Calculated properties

crystal	system	method	remark	result
CH3C(O)NCH adsorbate on Ru(10-15)	-	r²SCAN+rVV10//rev-vdW-DF2	the same calculation in rev-vdW-DF2 missed its lab check	reaction energy of formation from gaseous CH4, NH3, H2O and H2 2.72 eV
an interstitial O2 molecule in amorphous InGaZnO4 of low density (4.75 g/cm³)	at a site beside a void where it rests at charge 0 as a triplet O2 molecule, with O bonded to no metal, and O bonded to no metal, Fermi level at the conduction band minimum, against O2 gas	r²SCAN	a learned potential made the glass; not checked against measurements, and a related check on crystals missed; without dispersion; one site in one model; in a larger cell the conduction band may take its electrons	formation energy at charge -2 -0.44 eV
H(ads) on Mo(110) predosed with Br to 5.3 atoms per nm²	A = 1.12 nm²	r²SCAN+rVV10//rev-vdW-DF2	the same calculation in rev-vdW-DF2 missed its lab check on clean surfaces	reaction energy of formation from gaseous H2 -0.70 eV; change in adsorption energy relative to the clean surface (positive = weaker binding) 0.11 eV